DFT results

According to HISS, a pair made of Sr on the Hf site and a H interstitial defect in monoclinic HfO<sub>2</sub> (total spin moment of 1 μB in the -2 charge state and 0 μB in the -3 charge state) (remark: one charge is never the lowest (negative U); the pair isn't bound at some charges; one vibration describes it poorly; the host also self-traps holes; such values missed their lab check) has an emission width at 0 K (hole capture at charge -3) of 0.53 eV.